Calculated properties

Within DFT-PBEsol, calcite (CaCO3) (ε_[0001] = -1.5%, uniaxial) is found to have an a-axis lattice constant of 5.027 Å, a c-axis lattice parameter of 16.60 Å, a D_calc of 2.744 g/cc, a mean distance to the closest neighbouring atom of 1.505 Å, a shortest center-to-vertex distance in the O coordination polyhedron of 1.294 Å and a largest O–ligand distance in the first coordination shell of 1.294 Å. In the lab, unstrained CaCO3 (calcite, R-3c) shows a density of 2.71 g/cm³ (at STP). In the lab, unstrained CaCO3 (hexagonal axes, R-3c) shows a = 4.991, c = 17.079 Å (powder, phase in biochar gasified at 700 C, XRD Rietveld refinement).